Within r2SCAN, Hf₃ZrC₄ (P6̄m2) is found to have a phonon-limited resistivity at 300 K of 17 μΩ cm.

Within r2SCAN, YBS₃ (C2/m) (under biaxial strain of +1.5% in the (001) plane) is found to have a volume of 18 Å³/atom.